HSE06 gives the (0 0 1) CsTl$_{2}$NbTe$_{4}$ surface [#121] (18.0 Å slab) an ionization potential (IP) of 5.74 eV. PBEsol+D3(BJ) predicts that the (11$\bar{2}$0) strontium nitride hydride surface [#166] (13.2 Å slab) has an ionization potential (IP) of 2.52 eV. PBEsol gives the (100) surface of Cs4TeHI [I4mm] (11.3 Å film) an ionization potential (IP) of 2.74 eV. LDA predicts that the (1 1 0) Sr$_{4}$O$_{3}$F$_{2}$ surface [#12] (10.2 Å slab) has an ionization potential (IP) of 3.97 eV. SOGGA gives the (0 1 0) MgLu$_{2}$TiO$_{6}$ surface [#14] (11.1 Å slab) an ionization potential (IP) of 6.03 eV. r2SCAN predicts that the (1 0 0) KAg$_{2}$PSe$_{4}$ surface [#121] (10.3 Å slab) has an ionization potential (IP) of 4.80 eV. r2SCAN+rVV10 gives the (10$\bar{1}$0) cesium manganese bromide surface [#194] (13.1 Å slab) (remark: not the ground state) an ionization potential (IP) of 5.13 eV. PBEsol+D3(BJ) gives the (11$\bar{2}$0) SrSbAsO$_{6}$ surface [#149] (5.1 Å slab) an ionization potential (IP) of 6.32 eV. HSE06 gives the (11$\bar{2}$0) Ga$_{3}$NPSb surface [#156] (5.6 Å slab) an ionization potential (IP) of 5.18 eV. r2SCAN gives the (0 1 0) MgCd$_{2}$SSe$_{2}$ surface [#44] (12.6 Å slab) an ionization potential (IP) of 6.34 eV. PBEsol predicts that the (0 1 0) ScInZnSe$_{3}$ surface [#11] (7.7 Å slab) has an ionization potential (IP) of 4.91 eV. MVS gives the (0 0 1) NaCdAs surface [#62] (8.0 Å slab) an ionization potential (IP) of 3.42 eV. PBEsol predicts that the (11$\bar{2}$0) zinc metasilicate ilmenite surface (7.1 Å slab) has an ionization potential (IP) of 7.11 eV. HSE06 gives a sheet of CoCl3 [C2/m] (1 layer) an ionization potential (IP) of 8.31 eV. LDA gives a 2D form of Bi$_{2}$Sb$_{4}$SeTe$_{8}$ [#12] (1-layer) an ionization potential (IP) of 5.20 eV. r2SCAN+rVV10 predicts that a 2D form of Ge$_{6}$SnTe$_{8}$ [#148] (1-layer) has an ionization potential (IP) of 5.20 eV. PBEsol predicts that the (11$\bar{2}$0) ordered Cd$_{0.25}$Zn$_{0.75}$S surface [#160] (9.6 Å slab) has an ionization potential (IP) of 6.05 eV. r2SCAN gives the (1 0 0) ordered FrBr$_{0.8}$I$_{0.2}$ surface [#71] (10.5 Å slab) an ionization potential (IP) of 5.27 eV. HSE06 predicts that the (1 0 0) ordered In$_{0.4}$Ga$_{0.4}$Al$_{0.2}$Sb surface [#119] (4.4 Å slab) has an ionization potential (IP) of 5.20 eV. PBEsol predicts that the (1 0 0) Cs$_{2}$SnCl$_{2}$I$_{2}$ surface [#139] (5.5 Å slab) has an ionization potential (IP) of 5.07 eV. HISS gives the (010) surface of Pb5CdS6 [C2/m] (18.5 Å film) an ionization potential (IP) of 4.99 eV. rVV10 gives a 2D form of InSbS$_{3}$ [#12] (N = 2 layers) an ionization potential (IP) of 6.05 eV. PBEsol predicts that the (110) surface of NaCaP [F-43m] (19.0 Å film) has an ionization potential (IP) of 3.87 eV. LDA predicts that the (1 1 0) ordered Sn$_{0.25}$Si$_{0.25}$Ge$_{0.5}$ surface [#44] (H-passivated thin film, t = 11.8 Å) has an ionization potential (IP) of 4.61 eV. LDA predicts that the (11$\bar{2}$0) ordered Cd$_{0.8}$Hg$_{0.2}$Se surface [#160] (6.5 Å slab) has an ionization potential (IP) of 5.81 eV. HISS predicts that the (100) surface of BaIn2Te4 [I422] (12.7 Å film) has an ionization potential (IP) of 6.20 eV. r2SCAN+D3(BJ) gives a sheet of HgHI [P1] (2 layers) an ionization potential (IP) of 6.40 eV. HSEsol gives the (11$\bar{2}$0) SrAlSiH surface [#156] (8.4 Å slab) an ionization potential (IP) of 4.35 eV. HSE06 predicts that the (010) surface of MgHgS2 [Cm] (9.4 Å film) (remark: doubtful: the cell's symmetry or starting geometry may have kept it from a lower structure) has an ionization potential (IP) of 6.33 eV. PBEsol predicts that the (0 0 1) Sr$_{2}$NbN$_{3}$ surface [#15] (18.7 Å slab) has an ionization potential (IP) of 4.09 eV. r2SCAN+D3(BJ)-ATM predicts that the (100) surface of ZnAlNO [Pca21] (5.5 Å film) has an ionization potential (IP) of 5.63 eV. LDA gives the (11$\bar{2}$0) CaMg$_{5}$P$_{4}$ surface [#164] (6.3 Å slab) an ionization potential (IP) of 4.78 eV.